DFT results

Task: estimate the DFT-HSE06 result for Ba6Rh2Se [Pnnm].
Answer: calculated electronic band gap 0.00 eV

Task: estimate the DFT-r2SCAN result for ScYCa₂S₄ [P2/m].
Answer: calculated electronic band gap 0.00 eV

Task: estimate the DFT-HSE06 result for PtPd₂Rh₂Fe₄ [C2/m].
Answer: calculated electronic band gap 0.00 eV

Task: estimate the DFT-HSE06 result for lead barysilite (Pb₃Si₂O₇).
Answer: calculated electronic band gap 3.71 eV

Task: estimate the DFT-HSE06 result for CsK2PtO2 [Pnnm].
Answer: calculated electronic band gap 1.65 eV

Task: estimate the DFT-HSE06 result for SnSr₃H₂ [Cmcm].
Answer: calculated electronic band gap 0.56 eV

Task: estimate the DFT-HSE06 result for PuMgCsS₃ [Cmcm].
Answer: calculated electronic band gap 3.14 eV

Task: estimate the DFT-HSE06 result for AcYF₆ [P4₂/m].
Answer: calculated electronic band gap 9.19 eV